CrFrP2S7 (space group C2) / r²SCAN+rVV10 / field gradient Vzz (Fr) 16.6 ×10²¹ V/m² / field gradient's asymmetry (Fr) 0.57 / field gradient Vzz (Cr) -0.54 ×10²¹ V/m² / field gradient's asymmetry (Cr) 0.48 / quadrupole coupling size (Cr) 1.97 MHz / highest NQR line (Cr) 1.02 MHz
TbSrNaCl6 (space group P-31c) / r²SCAN+rVV10 / field gradient Vzz (Na) 0.062 ×10²¹ V/m² / field gradient's asymmetry (Na) 0.00 / quadrupole coupling size (Na) 0.155 MHz / highest NQR line (Na) 0.078 MHz / field gradient Vzz (Sr) 0.69 ×10²¹ V/m² / field gradient's asymmetry (Sr) 0.00
Ti8CN4 (space group R-3m) / r2SCAN / field gradient Vzz (C) -0.68 ×10²¹ V/m² / field gradient's asymmetry (C) 0.00
AgTeO4 (space group C2/c) / r2SCAN / field gradient Vzz (Ag) 4.48 ×10²¹ V/m² / field gradient's asymmetry (Ag) 0.48 / field gradient Vzz (Te) -6.00 ×10²¹ V/m² / field gradient's asymmetry (Te) 0.90